Simulation summary

CuAu-ordered InGaSb2 (P-4m2) by DFT (PBE) -> mixing enthalpy with respect to F4̄3m InSb and F4̄3m GaSb 15.27 meV per atom
InGa3Sb4 (P-43m) by DFT (r2SCAN) (remark: doubtful: it includes the strain energy of another functional's geometry) -> mixing enthalpy with respect to F4̄3m InSb and F4̄3m GaSb 15.74 meV per atom